rock salt STm was studied in r²SCAN+U, where its energy of the trivalent state relative to the divalent state equals -0.18 eV per ion and its volumetric shrinkage −ΔV/V on valence change from 2+ to 3+ equals 13.9 %.